{"formula": "copper aluminum sulfide CuAlS2", "sg": "P3m1, no. 156", "xc": "hybrid DFT (HSE06)", "net moment [μB per atom]": 0.0}
{"formula": "sodium niobium chloride NaNbCl6", "sg": "P312, no. 149", "xc": "r2SCAN+rVV10", "net moment [μB per atom]": 0.0}
{"formula": "gadolinium magnesium selenide Gd2MgSe4", "sg": "I-42d, no. 122", "xc": "DFT (r2SCAN)", "net moment [μB per atom]": 0.0}
{"formula": "LuHTe", "sg": "P-6m2, no. 187", "xc": "DFT-PBE", "net moment [μB per atom]": 0.0}
{"formula": "RbNaSi2H6", "sg": "Cm, no. 8", "xc": "DFT (r2SCAN)", "net moment [μB per atom]": 0.0}
{"formula": "calcium silver oxide Ca2AgO3", "sg": "Immm, no. 71", "xc": "DFT (r2SCAN)", "net moment [μB per atom]": 0.0}
{"formula": "HgI2", "sg": "R-3m", "xc": "r2SCAN+D4", "net moment [μB per atom]": 0.0}
{"formula": "thallium manganese rhodium selenide TlMnRhSe3", "sg": "Cmcm, no. 63", "xc": "DFT (r2SCAN)", "net moment [μB per atom]": 0.0}
{"formula": "HgTe", "sg": "P2/c", "xc": "DFT (r2SCAN)", "net moment [μB per atom]": 0.0}
{"formula": "GdIrGe", "sg": "Pnma", "xc": "DFT (r2SCAN)", "net moment [μB per atom]": 0.0}
{"formula": "cubic Laves phase YCo2", "sg": "Fd-3m", "xc": "DFT-PBE", "net moment [μB per atom]": 0.6, "observed": "YCo2 (amorphous): saturation moment per atom 1.07 μB (approximate, moment per Co atom)"}
{"formula": "RbLi2BP2", "sg": "I4/mmm", "xc": "LAK", "net moment [μB per atom]": 0.0}
{"formula": "BiMnTeO6", "sg": "C2/c, no. 15", "xc": "r2SCAN+U", "remark": "the magnetic order is undecided", "net moment [μB per atom]": 0.4}
{"formula": "titanium cobalt silicide Ti4Co7Si3", "sg": "R-3, no. 148", "xc": "DFT (r2SCAN)", "net moment [μB per atom]": 0.5}
{"formula": "calcium hydride Ca8H", "sg": "Fm-3m, no. 225", "xc": "DFT (r2SCAN)", "net moment [μB per atom]": 0.0}
{"formula": "CdPoO3", "sg": "Pnma", "xc": "r2SCAN+rVV10", "net moment [μB per atom]": 0.0}
{"formula": "Y3Pd2", "sg": "C2/m", "xc": "DFT (r2SCAN)", "net moment [μB per atom]": 0.1}
{"formula": "thallium vanadium bromide TlVBr3", "sg": "P63/mmc, no. 194", "xc": "r2SCAN+rVV10", "net moment [μB per atom]": 0.0}
{"formula": "V4O4(OH)", "sg": "P1, no. 1", "xc": "r2SCAN+U", "net moment [μB per atom]": 0.0}
{"formula": "barium lutetium tungsten oxide Ba2LuWO6", "sg": "R-3m, no. 166", "xc": "r2SCAN+U", "net moment [μB per atom]": 0.0}
{"formula": "rubidium manganese copper phosphide RbMn2CuP2", "sg": "I4/mmm, no. 139", "xc": "DFT (r2SCAN)", "net moment [μB per atom]": 0.0}
{"formula": "CdV2SBr4", "sg": "P-3m1, no. 164", "xc": "r2SCAN+rVV10", "net moment [μB per atom]": 0.0}
{"formula": "HgCd(SCN)4", "sg": "I-4", "xc": "DFT (r2SCAN)", "net moment [μB per atom]": 0.0}
{"formula": "erbium palladium silicide ErPdSi", "sg": "Pnma, no. 62", "xc": "DFT-PBE", "remark": "4f moments left out", "net moment [μB per atom]": 0.0}
{"formula": "Li4Ca3Si2N6", "sg": "P-1, no. 2", "xc": "DFT (r2SCAN)", "net moment [μB per atom]": 0.0}
{"formula": "rubidium potassium palladium antimonide RbKPdSb2", "sg": "Cmcm, no. 63", "xc": "r2SCAN+rVV10", "net moment [μB per atom]": 0.0}
{"formula": "PaCl4", "sg": "I41/amd", "xc": "r2SCAN+rVV10", "net moment [μB per atom]": 0.0}
{"formula": "sodium phosphide NaP", "sg": "P212121, no. 19", "xc": "hybrid DFT (HSE06)", "net moment [μB per atom]": 0.0}
{"formula": "Mg2Ag5Ga3", "sg": "I4/m", "xc": "DFT (r2SCAN)", "net moment [μB per atom]": 0.0}
{"formula": "U2NSe2", "sg": "Pmmn, no. 59", "xc": "DFT (r2SCAN)", "net moment [μB per atom]": 1.0}
{"formula": "NaAsS2", "sg": "P21/c, no. 14", "xc": "DFT (r2SCAN)", "net moment [μB per atom]": 0.0}
{"formula": "Ta4WGeC4", "sg": "P-6m2, no. 187", "xc": "DFT (r2SCAN)", "net moment [μB per atom]": 0.0}